{"formula": "bare Ru(0001)", "case": "reaction Ru(dmbd)(CO)3 → Ru(dmbd)(CO)2* + CO* (Ru(dmbd)(CO)3 = tricarbonyl(2,3-dimethylbutadiene)ruthenium) at a full inhibitor layer of butanal (bound by butanal → C4H7O* + ½ H2; 3.8 per nm²), 1.57 nm² cell, gas at 10 Pa", "xc": "transition-state theory on rev-vdW-DF2//r²SCAN+rVV10", "remark": "not checked against measurements; an unconfirmed saddle; the inhibitors move aside, over an unknown barrier; the top may be a constrained point on the way into the layer; with estimated vibrations", "Ea(from adsorbed state, 250 °C) in the Arrhenius rate law [eV]": 1.34, "log10 of the first-order rate constant for reaction of the adsorbed species, in s⁻¹, at 250 °C": -1.2, "common logarithm of the rate coefficient for the reverse process (per second) at 250 °C": -1.6, "log10(forward TOF / s⁻¹) at 250 °C, without the back reaction": -11.7}
{"formula": "SiOCH model surface of methylated a-SiO2 (2.8 Si-CH3/nm², 1.4 OH/nm²)", "case": "reaction O-H* + WCl5 → O-WCl4* + HCl, 1.45 nm² cell, gas at 10 Pa", "xc": "transition-state theory on r²SCAN+rVV10", "remark": "this method missed its lab check on sticking probabilities; one patch of a glass that a learned potential made; the slab may have a lower form", "Ea(from adsorbed state, 250 °C) in the Arrhenius rate law [eV]": 0.51, "log10 of the prefactor of the reaction from the adsorbed state in s⁻¹ at 250 °C": 12.4, "log10 of the first-order rate constant for reaction of the adsorbed species, in s⁻¹, at 250 °C": 7.6, "common logarithm of the rate coefficient for the reverse process (per second) at 250 °C": 8.8, "base-10 logarithm of the reactive sticking coefficient, 250 °C": -2.3}
{"formula": "amorphous Si3N4 surface with 4.3 NH2 nm⁻² and 4.3 NH nm⁻²", "case": "reaction N-H* + Hf(OiPr)4 → N-Hf(OiPr)3* + iPrOH (Hf(OiPr)4 = tetraisopropoxohafnium) at a full inhibitor layer of acetylacetone (enol) (bound by Hacac + NH2* → C5H7O2* + NH3; 3.4 per nm²), less one molecule per cell,, 1.16 nm² cell, gas at 10 Pa", "xc": "transition-state theory on r²SCAN+rVV10", "remark": "not checked against measurements; crowded by its periodic images; from a constrained structure, not a true saddle; its edge-sharing tetrahedra may be unusually reactive; one patch of a glass that a learned potential made; the slab has a lower form; with estimated vibrations", "Ea(from adsorbed state, 250 °C) in the Arrhenius rate law [eV]": 2.71, "log10 of the prefactor of the reaction from the adsorbed state in s⁻¹ at 250 °C": 13.1, "log10 of the first-order rate constant for reaction of the adsorbed species, in s⁻¹, at 250 °C": -13.1}